First-principles data

[r2SCAN] Nb6PtV [Pm-3, #200]: ε_2 at 3 eV excluding the intraband (Drude) term = 17, ε_2 at 5 eV excluding the intraband (Drude) term = 12
[r²SCAN+rVV10] Ag4Se4Zr [I-42m, #121]: energy above hull (E_hull) = 80 meV per atom, cohesion energy = 3.80 eV atom⁻¹, density = 6.06 g/cm³
[r²SCAN+rVV10] Br3CsP [P-1, #2]: electric field gradient (EFG) V_zz at cesium nuclei = 6.91 ×10²¹ V/m², EFG asymmetry parameter η at the Cs site = 0.07, absolute value of the nuclear quadrupole coupling constant of cesium = 0.573 MHz, maximum cesium nuclear quadrupole resonance (NQR) frequency = 0.123 MHz, electric field gradient (EFG) V_zz at phosphorus nuclei = -12.1 ×10²¹ V/m², EFG asymmetry parameter η at the P site = 0.46
[r2SCAN] MgMnS4Zn2 [I-42m, #121]: absolute value of the nuclear quadrupole coupling constant of zinc = 2.07 MHz, maximum zinc nuclear quadrupole resonance (NQR) frequency = 0.620 MHz, electric field gradient (EFG) V_zz at manganese nuclei = -1.20 ×10²¹ V/m², EFG asymmetry parameter η at the Mn site = 0.01, absolute value of the nuclear quadrupole coupling constant of manganese = 9.54 MHz, maximum manganese nuclear quadrupole resonance (NQR) frequency = 2.86 MHz
[r2SCAN] BaMo2O8Rb2 [R-3m, #166]: electric field gradient (EFG) V_zz at rubidium nuclei = -5.81 ×10²¹ V/m², EFG asymmetry parameter η at the Rb site = 0.00, absolute value of the nuclear quadrupole coupling constant of rubidium = 18.8 MHz, maximum rubidium nuclear quadrupole resonance (NQR) frequency = 9.38 MHz, electric field gradient (EFG) V_zz at barium nuclei = -20.0 ×10²¹ V/m², EFG asymmetry parameter η at the Ba site = 0.00
[r2SCAN] PtZn2 [Cmcm, #63]: perceptual lightness L* = 82, CIELAB red-green coordinate a* = 0.00, colour coordinate b* = 7, C*_ab = 7
[r²SCAN+U] F11Ni6O [Cm, #8]: Ni 3d electron count per atom (filled states) = 8.1, mean energy of the filled nickel 3d states measured from the valence band edge = -2.18 eV, O 2p electron count per atom (filled states) = 4.8, mean energy of the filled oxygen 2p states measured from the valence band edge = -2.88 eV, F 2p electron count per atom (filled states) = 5.7, mean energy of the filled fluorine 2p states measured from the valence band edge = -3.69 eV
[HSE06] Nb2Te6Ti [C2/m, #12]: theoretical bandgap = 0.0 eV
[r²SCAN with spin–orbit coupling] K8PoSb2 [Immm, #71]: magnitude of the valence-band spin splitting = 0.00 meV, valence-band linear Rashba/Dresselhaus spin-splitting coefficient = 0.00 eV Å, conduction band spin-splitting energy = 0.00 meV, conduction-band spin-splitting coefficient α = 0.00 eV Å
[r²SCAN+U+rVV10] Cl6CsMnTm [P312, #149]: VB effective density of states at 300 K = 7.9e+20 cm^-3, energy offset ΔE to the next same-spin valence band = 0.00 eV, absolute energy difference between the majority- and minority-spin VBMs = 1.05 eV
[r²SCAN+rVV10 shifted to the HSE06 gap] Cl6Cs2IrK [Fm-3m, #225]: refractive index in the long-wavelength limit = 1.77, high-frequency relative permittivity = 3.14, refractive index at a wavelength of 589 nm = 1.80, Abbe no. = 37, direct absorption edge (α = 1 μm⁻¹) = 4.10 eV, theoretical absorption threshold measured from the band-gap energy = 0.54 eV
[r2SCAN] HoFe6Ga6 [Immm]: holmium 5d density of states at the Fermi energy per eV per holmium atom = 0.37, iron 3d density of states at the Fermi energy per eV per iron atom = 0.48, gallium 4s density of states at the Fermi energy per eV per gallium atom = 0.024, gallium 4p density of states at the Fermi energy per eV per gallium atom = 0.26
[r2SCAN] CaHg2O6Te [R-3, #148]: Hg 5d electron count per atom (filled states) = 9.9, mean energy of the filled mercury 5d states measured from the valence band edge = -4.99 eV, Te 5s electron count per atom (filled states) = 0.7, mean energy of the filled tellurium 5s states measured from the valence band edge = -9.41 eV, Te 5p electron count per atom (filled states) = 1.2, mean energy of the filled tellurium 5p states measured from the valence band edge = -5.28 eV
[r²SCAN+rVV10] ScTe8Y6 [Fm-3m, #225]: bare plasma frequency ω_pl = 3.77 eV, rms Fermi velocity ⟨v_F²⟩^(1/2) = 5.82 ×10⁵ m/s, resistivity–mean free path product (ρλ) = 21.7 ×10⁻¹⁶ Ω m²
[r2SCAN] Cs3IrK2O6 [C2/m, #12]: site-averaged Ir spin moment (incl. induced contributions) = 1.97 Bohr magnetons
[r2SCAN] WMo [Imma]: DOS at E_F = 0.45 per eV per atom